| formula | space group | case | method | out-of-plane strain ε⊥ for the (001) orientation [%] |
|---|---|---|---|---|
| CdY2Ag | P4/mmm | +2.4% biaxial strain in the (001) plane | r²SCAN | -2.468 |
| tetragonal OsGa₃ | P4₂/mnm | +1.2% equibiaxial strain in (001) | r²SCAN | -1.268 |
| V3Mo5 | P4/mmm | -1.5% biaxial strain in the (001) plane | r²SCAN | 1.073 |
| Si3C | P-4m2 | +1.6% biaxial strain in the (001) plane | PBEsol | -1.196 |